Calculated properties

DFT-HSE06 run on wurtzite aluminium nitride, titanium–carbon defect pair (Ti_Al–C_N), charge -1, spin 1/2, about Cs symmetry, nucleus: Al with 4 N at 1.85 to 1.90 Å, 3.14 Å from the atom with the most spin, mean of 2 alike (remark: the sign means little, as η is near 1) finished: ²⁷Al quadrupolar coupling constant = 2.84 MHz, nuclear quadrupole coupling asymmetry η = 0.90
DFT-HSE06 run on sapphire (aluminum(III) oxide), cobalt substitutional on aluminum, charge -1, spin 3/2, about C3 symmetry, nucleus: Al with 6 O at 1.81 to 1.99 Å, 3.18 Å from the atom with the most spin, mean of 3 alike finished: ²⁷Al quadrupolar coupling constant = -3.95 MHz, nuclear quadrupole coupling asymmetry η = 0.70, integrated spin magnetization in the atom's Voronoi volume = 0.001 electrons